NaCrHfTe₄ in Cm was studied in AM05, where its largest on-site spin moment equals 3.125 μ_B. KAuSe₂O₈ in P1̄ was studied in DFT (LDA), where its calculated smallest valence-to-conduction band gap at the same k-point equals 2.042 eV. ordered Al₀.₅Ga₀.₅N in P3m1 (P3m1-type order, 12% pairs of dissimilar atoms) was studied in WC (remark: doubtful: it includes the strain energy of another functional's geometry), where its formation enthalpy equals -1.0 eV atom⁻¹. Within PBEsol+D3(BJ), SrAgTeBr in P4/nmm is found to have a formation enthalpy of -1.4 eV atom⁻¹. NaBaTiBiO₆ in F4̄3m (+1% biaxial (001) strain at constant perpendicular cell length) was studied in SCAN+rVV10, where its strain energy equals 2.764 meV atom⁻¹ and its mean in-plane stress σ_∥ (positive = tensile) equals 3.753 GPa. Within PET-MAD-S 1.6 (machine-learned potential), ordered PbSn₀.₅Si₀.₅Sb₂ in I4̄ is found to have a volume of 28 Å^3/atom. Within DFT (PBEsol), Rb₂CaMn₂Te₄ in C2/m (in the unit cell of Cs₂CaMn₂Te₄) is found to have a net magnetization of 0.0 μ_B/atom. Within DFT (PBEsol), Rb₄OsO₄ in C2/m is found to have a largest on-site spin moment of 0.765 μ_B. Within rev-vdW-DF2, CuBiO2 in Pma2 (at 5 GPa) is found to have a volume of 14 Å^3/atom. NiAl2Cu3 in Pmmm was studied in DFT (LDA), where its formation enthalpy equals -0.3 eV atom⁻¹. Within hybrid DFT (HSE06), MgB₂SiN₄ in I4̄2m (remark: doubtful) is found to have a harmonic average of the effective mass of holes over crystal directions of 0.864 m_e. 2H-CuCrO₂ ((0001) in-plane biaxial strain of -0.75%) was studied in DFT (PBEsol), where its net magnetization equals 0.8 μ_B/atom. Within MEAM (force field), Mn₄Fe₄Ni in I4/mmm is found to have a B_0 of 151 GPa. TaCo₄Si₅ in P4/mmm (in the unit cell of TaCo₄Al₅) was studied in HISS, where its net magnetization equals 0.4 μ_B/atom. Co4CdIn3 in P4/mmm was studied in hybrid DFT (HSE06), where its calculated energy band gap equals 0.0 eV. Within WC, FeCSi in C2/m (spin polarisation off) is found to have a N(E) within ~0.4 eV of E_F of 0.608 states/eV per atom.